DFT results

At the HSE06 on r²SCAN+rVV10 geometries level, polar orthorhombic (Pca21) HfO2 with Dy on 12.5% of the cation sites and compensating vacancies on 3.12% of the O sites (stress-free, one quasi-random Hf28Dy4O62 cell) (remark: not checked against measurements; 4f levels left out) shows a computed band gap (counting any defect levels) of 5.40 eV.
According to r²SCAN+rVV10 + harmonic transition-state theory on rescaled r²SCAN geometries and vibrations, F migration by the interstitial mechanism in Rh in Fm-3m (under 1 bar of F2, as if the solution stayed dilute and no compound formed) (remark: not checked against measurements) has a log10 of the permeability in atoms/(m s) (100 °C) of -29.4, a log10 of the permeability in atoms/(m s) (400 °C) of -8.4 and a log10 of the permeability in atoms/(m s) (800 °C) of 1.4.
According to PBEsol on HSE06 geometries, the model's only O atom bonded to one Ga and one Hf in the amorphous HfO2 in a stack of HfO2 on GaAs(001) with Ga termination (remark: atoms' shifts narrowly missed their lab check; one small model of the interface) has an initial-state O 1s binding-energy shift (relative to the mean line inside the amorphous HfO2) of -0.52 eV.
According to binary-encounter-Bethe (BEB) theory on Hartree-Fock orbitals with an ωB97M-V threshold, gaseous ZnH(NMe2) (name: (dimethylamido)hydridozinc) (remark: not checked against measurements) has an electron-impact ionization rate coefficient (Maxwellian electrons, kT = 2 eV) of 5.3e-16 m³/s, an electron-impact ionization rate coefficient (Maxwellian electrons, kT = 3 eV) of 3.1e-15 m³/s, an electron-impact ionization rate coefficient (Maxwellian electrons, kT = 5 eV) of 1.7e-14 m³/s and an electron-impact ionization rate coefficient (Maxwellian electrons, kT = 10 eV) of 7.9e-14 m³/s.
At the HISS level, a vacancy of Si next to interstitial F in diamond cubic Si in Fd-3m (net spin 1 μB at charge 0 and 2 μB at charge -1) (remark: the spin is unsure; such values missed their lab check) shows a vertical photoionization energy (electron release from charge -1) of 0.34 eV, a vertical emission energy if radiative (hole capture at charge -1) of 1.09 eV and a vertical photoionization energy (hole release from charge 0) of 1.38 eV.
At the r²SCAN+rVV10 level, a surface N atom (bonded to 2 Al, and to Mo of the adsorbate; 0.1 Å above the adsorbate-free surface's top heavy atom) beside the adsorbed product of the step MoO2Cl2 → MoO2Cl* + Cl* on bare AlN (10-10) substrate (coverage 1.08 per nm²) (remark: the product may have lower forms) shows a bond length N-Al of 1.89 Å and a bond length N-Mo (to the adsorbate) of 1.83 Å.
According to r²SCAN+rVV10, isolated Au atom on free-standing monolayer 1H-MoS2 with one Re-for-Mo substitution (at the transition state for passing through) has a shortest Au-Mo distance of 2.63 Å and a deformation energy of the sheet of 7.11 eV.
At the LC-ωPBE-D3(BJ)/SMD//B3LYP-D4 level, the breaking of the germanium-germanium bond in GeH2F-GeH3 (a molecular model of germanium) by the OH⁻ ion in water (3 further explicit waters, etchant at 1 mol/L, associative path) (remark: this method missed its lab check; the change with temperature is unreliable; ωB97M-V's barriers for Ge and SiGe are far above those from measured etch rates) shows a log10 of the Eyring rate per bond in s⁻¹ (80 °C, 1 mol/L of etchant) of -1.8.